ScAmB₂O₆ [R-3]; r2SCAN shifted to the HSE06 gap; ordinary refractive index at 589 nm 1.84; RI at 589 nm (along c) 1.78